Calculated properties

Mg6MnAs2 in P-62m, P-62m order with 42% unlike pairs by MACE-MPA-0 (machine-learned potential) (remark: not the ground state) => energy difference ΔE with respect to the P-62m arrangement having 50% dissimilar-atom pairs 29.00 meV atom⁻¹
Zr6GeSb2 in P-6 by DFT (LDA) (remark: doubtful: it includes the strain energy of another functional's geometry) => energy difference ΔE with respect to the P-62m arrangement having 50% dissimilar-atom pairs 76.19 meV atom⁻¹